Compound  Space group  Method  Remark  Formation energy referenced to the C2/m phases of Ba₄SbI₅ and Ba₄SbCl₅ [meV atom⁻¹]
Ba₄SbI₂Cl₃  Cm  PBEsol  doubtful: the cell and its end members may not have kept one structure  20.74